Calculated properties

Compound, System, Functional, Remark, Segregation energy from the film's middle (negative if favorable) [eV per La]
"slab model of the orthorhombic Pca21 HfO₂ (001) surface (free-standing, 6 cation layers)", "polar axis c, 1×2 cell, with 2 × (OH⁻ added on the positive face and H⁺ added on the negative face), doped with 1 La for Hf and 1 interstitial H per 52 Å² cell, dopants in the outermost cation layer at the polarization's negative face", PBEsol on r2SCAN+rVV10 geometries, the same calculation in r2SCAN+rVV10 missed its lab check, -1.946
"freestanding Hf₀.₅Zr₀.₅O₂ membrane with (1̄11) faces and 6 cation layers, derived from the monoclinic P21/c polymorph", "Hf and Zr in alternate planes, bare, doped with 1 La for Hf and 1 interstitial H per 44 Å² cell, dopants in the second cation layer", PBEsol on r2SCAN+rVV10 geometries, the same calculation in r2SCAN+rVV10 missed its lab check, -0.016